CdHg2Zn2S5 [R3m], at 8 GPa | M06 | computed VBM–CBM gap 2.3 eV
trigonal W<sub>2</sub>MoSe<sub>4</sub>Te<sub>2</sub> [P3m1], (0001) plane strained biaxially by -0.75% | TASK | computed VBM–CBM gap 0.9 eV
rhombohedral Ru<sub>3</sub>Ir<sub>2</sub>Ni<sub>2</sub> [R-3m] | optB86b-vdW | computed VBM–CBM gap 0.0 eV
trigonal CoPt<sub>2</sub>Ni<sub>9</sub> [P-3m1], (0001) plane strained biaxially by -0.5% | HSE06 | computed VBM–CBM gap 0.0 eV
rhombohedral Na<sub>4</sub>KI<sub>5</sub> [R-3m] | HSE06 | computed VBM–CBM gap 4.6 eV
trigonal Cd<sub>2</sub>Pb<sub>2</sub>SSe<sub>3</sub> [P3m1] | r²SCAN0 | computed VBM–CBM gap 2.5 eV
tetragonal SrNi<sub>2</sub>Ga<sub>2</sub> [I4/mmm], fixed SrNi<sub>2</sub>Si<sub>2</sub> cell | HSE06 | computed VBM–CBM gap 0.0 eV
tetragonal C<sub>4</sub>H<sub>8</sub>I<sub>4</sub>Sn [P-42<sub>1</sub>c], at p = 4.5 GPa | HSE06+D3(BJ) | computed VBM–CBM gap 3.9 eV
Rb₄TeSSe₄ [Cm], +2.4% equibiaxial strain in (100) | HSE06 | computed VBM–CBM gap 1.8 eV
monoclinic C<sub>6</sub>H<sub>18</sub>F<sub>2</sub>N<sub>2</sub>Pd [C2/m] | HSE06 | computed VBM–CBM gap 4.3 eV
triclinic C<sub>4</sub>H<sub>12</sub>F<sub>4</sub>O<sub>2</sub>Se<sub>2</sub>Sn<sub>2</sub> [P-1], -2.4% uniaxial deformation along [100] | HSE06+D3 | computed VBM–CBM gap 4.8 eV
triclinic Mg<sub>2</sub>ZnCdO<sub>4</sub> [P-1] | HSE06 | computed VBM–CBM gap 3.1 eV
NiGe2F6 [C2/m] | revPBE0 | computed VBM–CBM gap 5.6 eV
tetragonal AgCu<sub>2</sub>I<sub>4</sub> [P-42m], at p = 1 GPa | r²SCAN+rVV10 | computed VBM–CBM gap 0.0 eV
MgPb2Sn2Te5 [R3m] | TM | computed VBM–CBM gap 0.3 eV
K3Li2Nb5O15 [P4/mbm], +3% biaxial strain in the (110) plane, other dimensions held | r²SCAN+rVV10 | computed VBM–CBM gap 2.0 eV; vs expt.: unstrained K3Li2Nb5O15 (P4bm): band gap = 3.2 eV (298 K)